GaFe₅ (space group C2/m), (100) slab, 10.3 Å thin film
functional: r²SCAN
electron work function: 3.94 eV

Zn₂CdTe₃ (space group Cm)
functional: BEEF-vdW
computed max. energy gap near EF: 0.981 eV
computed energy gap between occupied and unoccupied states: 0.981 eV

ZrNb5Mo10 (space group I41/amd), far pair
functional: HSE06
remark: doubtful: it includes the strain energy of another functional's geometry
pair association energy (negative favors association): 0.111 eV

Fe3Co2 (space group I4/mmm), (001) surface, 7.0 Å film
functional: LDA
remark: doubtful: it includes the strain energy of another functional's geometry
γ_surf: 3.32 J m-2

AuNbTa (space group P4/nmm)
functional: r²SCAN
electronic density of states near the Fermi level (within about 0.4 eV): 0.676 states/eV per atom
mixing energy relative to Nb₂Au and Ta₂Au in the P4/nmm structure: 3.013 meV atom⁻¹

Ni₄Ti₃ (space group R-3), tantalum at the nickel position (Ta(Ni)) (14-fold site), on 1 of 16 sublattice sites
functional: AM05
electronic density of states near the Fermi level (within about 0.4 eV): 1.016 states/eV per atom

chalcopyrite-ordered In₀.₅Ga₀.₅As, (110) slab, 8.3 Å thin film
functional: PBEsol
electron affinity: 3.94 eV

NiPd₂Co₄ (space group R3m), (11-20) slab, 3.9 Å thin film
functional: r²SCAN
electronic density of states near the Fermi level (within about 0.2 eV): 0.790 states/eV per atom
DOS spin polarization near EF: -66.99 %
largest local magnetic moment (spin contribution): 2.205 μ_B

ordered InP₀.₄As₀.₆ (space group C2)
functional: r²SCAN
volume: 27.4 Å³ per atom

Zr₂Hf₈C₇N (space group Pm), intermediate pair configuration
functional: PBEsol
electronic density of states near the Fermi level (within about 0.4 eV): 0.299 states/eV per atom

Sc3O (space group P6322), (11-20) surface, 13.9 Å film
functional: HSE12s
computed VBM–CBM gap: 0.00 eV

YbFe4Ge2 (space group P42/mnm)
functional: HSE03
magnetic moment: 1.54 μ_B/atom

SnNi₂Sb (space group P-6m2)
functional: MACE-MPA-0 (machine-learned potential)
second-order elastic constant C44: 70.13 GPa
Poisson's ratio (Voigt–Reuss–Hill average): 0.292
longitudinal wave speed cL in a polycrystal: 4.533 km/s
transverse elastic wave velocity in the polycrystal: 2.459 km/s
ΘD (elastic): 313.7 K

AgPd₄Ca₅ (space group P4/mmm), (110) slab, 9.9 Å thin film
functional: r²SCAN
electron work function: 2.95 eV

La6Ge2Te3S (space group P-1), neutral La interstitial, 36-atom cell, from the pure elements
functional: mBEEF
remark: doubtful: it includes the strain energy of another functional's geometry
defect formation enthalpy ΔHf: 3.20 eV

ordered W₀.₇₅Mo₀.₂₅Se₁.₅Te₀.₅ (space group Imm2), neutral molybdenum-on-tellurium antisite (Mo(Te)), 24-atom simulation cell
functional: HSE06
net magnetic moment of the simulation cell (spin only): 2 μ_B
largest local magnetic moment (spin contribution): 1.860 μ_B